a free-standing (101) film of 6 cation layers cut from tetragonal (P42/nmc) Hf0.5Zr0.5O2 (indexed on a 3.6 × 3.6 × 5.2 Å cell, Hf and Zr in alternate planes, bare, doped with 1 N for O and 1 F for O per 45 Å² cell, dopants in the second cation layer) was studied in r2SCAN+rVV10 (remark: this method missed its lab check; the doped film is only metastable; the doped film is only metastable with the dopants in the middle), where its segregation energy from the film's middle (negative if favorable) equals -0.400 eV per N.

Within r2SCAN+rVV10, a free-standing (111) slab of polar orthorhombic (Pca21) ZrO₂ with 6 cation layers (polar axis c, with 1 × (OH⁻ added on the positive face and H⁺ added on the negative face), doped with 2 N for O and 1 O vacancy per 46 Å² cell, dopants in the outermost cation layer at the polarization's negative face) (remark: this method missed its lab check; includes a lasting rearrangement of the host; the doped film is only metastable with the dopants in the middle) is found to have a segregation energy from the film's middle (negative if favorable) of -0.696 eV per N.